When the reaction O-[C3H9Si]* + HfCl4 → O-HfCl3* + [C3H9Si]Cl at a full inhibitor layer of (dimethylamino)trimethylsilane (bound by SiMe3(NMe2) + H* → SiC3H9* + C2H7N; 2.5 per nm²) on a-HfO2 with a surface OH coverage of 6.7 per nm² (A = 1.19 nm², P = 10 Pa) is calculated with transition-state theory on optB88-vdW//r²SCAN+rVV10 (remark: not checked against measurements; one patch of a glass that a learned potential made; with estimated vibrations), the lg(k/s⁻¹) for the reaction starting from the adsorbed state, 250 °C is 2.5.